DFT results

formula	symmetry	case	functional	remark	result
Pd2CuAl	I4/mmm	-	PET-OMat-S (machine-learned potential)	-	formation energy -0.64 eV per atom
YMgNS	R-3m	-	r2SCAN+D3(BJ)	without LO-TO splitting	highest zone-center phonon 513 cm⁻¹
3R beta-CuCNS	R3m	-	PET-OMat-S+D3(BJ) (machine-learned potential)	-	mean lattice thermal conductivity at 300 K 4.324 W/(m K); lattice thermal conductivity across the c axis at 300 K 3.548 W/(m K); lattice thermal conductivity along the c axis at 300 K 5.874 W/(m K); mean lattice thermal conductivity at 300 K with a single isotope of each element 4.342 W/(m K)
ZrS2	R-3m	-	DFT-LDA	-	theoretical smallest direct gap 1.407 eV
LaCdSi	P6_3/mmc	-	HSE06 hybrid DFT	-	bulk modulus 71 GPa
AgAlSe2	P-4m2	-	DFT (PBEsol)	without LO-TO splitting	highest zone-center phonon 385 cm⁻¹
ordered RbAu3Se1.5S0.5	Cm	-	optPBE-vdW	-	volume 29.9 Å³ per atom
ordered Si0.5Ge0.5O2	Pnc2	-	r2SCAN meta-GGA	-	static dielectric constant 12.2
ordered PtIn0.25Ga0.75Ge	P-43m	-	MACE-MPA-0 (machine-learned potential)	-	longitudinal speed of sound in a polycrystal 3.506 km/s; transverse speed of sound in a polycrystal 1.440 km/s; elastic Debye temperature 182.5 K
Gd3Na2InS6	C2/m	-	r2SCAN meta-GGA	-	formation energy -1.92 eV per atom
CaHgF4	P4/mmm	1 + 1 superlattice	DFT (PBEsol)	-	theoretical band gap 2.36 eV
Ba6Sn2PbGe3	C2	-	r2SCAN meta-GGA	-	mean distance from Sn to its 2 nearest neighbours 2.825 Å; mean distance from Pb to its 2 nearest neighbours 2.912 Å
In6AsP2Sb3	C2/m	-	r2SCAN meta-GGA	-	volume 24.8 Å³ per atom
TiMo2GaC2	P6_3/mmc	-	PET-OMAD-S (machine-learned potential)	-	formation energy -0.53 eV per atom
Cs2MgBrClI2	Immm	-	HSE06 hybrid DFT	-	theoretical smallest direct gap 4.400 eV
V5Cr	P4/mmm	-	DFT-LDA	-	density of states within about 0.2 eV of the Fermi level 1.527 states/eV per atom